First-principles data

Task: estimate the HSE06 ΔSCF on r2SCAN geometries result for S on Ge's site next to interstitial H in diamond-cubic Ge (Fd-3m) (at the measured lattice, charge +1, atom: Ge with 1 H at 1.53 Å and 3 Ge at 2.42 Å, 1.5 Å from the defect) (remark: such values missed their lab check; one k-point can split like atoms by about 0.3 eV).
Answer: core-level Ge 2p binding-energy shift (relative to the perfect crystal) -0.04 eV